Simulation summary

Task: estimate the RPBE//rev-vdW-DF2 result for the reaction Sc(CH3C(O)CHC(CH2)O)* → Sc* + CH3C(O)CHC(CH2)O* on Al/Sc-terminated Al3Sc(111) (remark: the saddle has no imaginary mode on a rigid slab; DFT didn't follow the whole path).
Answer: forward activation barrier from the adsorbed reactant 2.19 eV

Q: What does DFT-HSE06 give for the V_{Ga}–Ge_{Ga} pair in monoclinic Ga2O3 (charge -1, spin 1/2, on the Ga site with 4 O at a mean 1.84 Å and the Ga site with 4 O at a mean 1.84 Å, about Cs symmetry, nucleus: O with 3 Ga at 2.01 to 2.07 Å, with the most spin) (remark: this charge is never the stable one)?
A: The ¹⁷O hyperfine coupling (Axx + Ayy + Azz)/3 is -50.3 MHz, the anisotropic ¹⁷O hyperfine coupling constant b (A∥ = a + 2b) is -128 MHz, the ¹⁷O NQCC is -14.0 MHz, the η is 0.02, the integrated spin magnetization in the atom's Voronoi volume is 0.859 electrons and the site-projected net spin of s character (PAW sphere) is 0.013 electrons.

Task: estimate the ωB97M-V//ωB97X-D3(BJ) result for the gas-phase electron-impact dissociative ionization NiClBr + e⁻ → Br⁺ + NiCl + 2e⁻ (remark: not checked against measurements; an electronic state is unsure).
Answer: thermochemical reaction threshold ΔE(0 K) 14.81 eV

Task: estimate the DFT-r2SCAN result for Al2O3 [R-3c] (corundum-type structure).
Answer: unit cell dimension a 4.755 Å and cell length c 12.986 Å
As measured, it has a = 4.76 Å (α, powder, X-ray diffraction).

Q: What does r²SCAN on r²SCAN+rVV10 geometries give for the adsorbed product of the step O-H* + Ru(EtCp)(dmpd) → O-Ru(dmpd)* + EtCpH (dmpd = 2,4-dimethylpentadienyl) on hydroxylated α-cristobalite SiO2(101) (single silanols, 4.9 OH/nm²) (areal coverage of 0.61 per square nanometer) (remark: the product may have lower forms)?
A: The ΔE_vac (adsorbate-covered minus adsorbate-free surface) is -0.51 eV.

Task: estimate the transition-state theory on r²SCAN+rVV10 result for the reaction O-H* + Ru(tmm)(CO)3 → O-Ru(CO)3(tmm·H)* (Ru(tmm)(CO)3 = tricarbonyl(trimethylenemethane)ruthenium) at a full inhibitor layer of aniline (bound by aniline + OH* → C6H6N* + H2O; 4.2 per nm²) on Cu2O(100) with 5.6 bridging OH per nm² (a model of copper's native oxide) (1.43 nm² cell, gas at 10 Pa) (remark: not checked against measurements; from a constrained structure, not a true saddle; with estimated vibrations).
Answer: Arrhenius activation energy at 250 °C, relative to the adsorbed state 3.93 eV, log10(A / s⁻¹) for the reaction from the adsorbed state at 250 °C 12.9, log10 of the forward rate constant from the adsorbed state (s⁻¹) at 250 °C -24.9 and log10 of the reactive sticking probability at 250 °C -38.6

Task: estimate the ωB97M-V//ωB97X-D3(BJ) result for the gas-phase reaction W(OH)⁻ → W⁻ + OH (remark: not checked against measurements; includes a large, rough spin-orbit shift).
Answer: reaction energy for dissociation at 0 K 4.42 eV

Task: estimate the PBE0-D3(BJ)/SMD//B3LYP-D4 result for the aqueous cleavage of the P-O bond of PO(OH)2-OSi(OH)3 (a cluster model of phosphosilicate glass) by OH⁻ (3 further explicit waters, etchant at 1 mol/L, direct path with no adduct) (remark: this method missed its lab check; the change with temperature is unreliable).
Answer: log10 k (Eyring, per bond, k in s⁻¹, 80 °C, 1 M etchant) -6.8